First-principles data

wurtzite GaN in P63mc, Rh on Ga's site, charge +2, atom: Rh with 4 N at 1.92 to 1.95 Å, part of the defect; PBEsol ΔSCF on r2SCAN geometries (remark: such values missed their lab check, which had only other elements; less sure, as charge may have moved towards the hole); Rh 3d core-level binding energy shift relative to interstitial Rh in charge state -1 5.31 eV